Calculated properties

compound	case	theory	remark	permeation activation energy EP (maximum along the most favorable pathway through the glass, measured from the free gas) [eV]	diffusion activation energy ED (maximum along the most favourable pathway through the glass, measured from the most stable site) [eV]	zero-point energy correction to the permeation barrier [eV]
amorphous-phase SiO₂	one Ne atom, single-cell bottleneck in a ring containing 9 silicon and 9 oxygen atoms, center-to-nearest-atom distance 2.22 Å in the pristine glass, closest approach 2.41 Å between Ne and O	r2SCAN+rVV10	not checked against measurements; a learned potential made the glass	0.29	0.44	0.03